Simulation summary

compound & symmetry & method & largest spin moment on one atom [μB] \\
\hline
monoclinic F$_{2}$HgMn & C2/m & HSE & 4.646 \\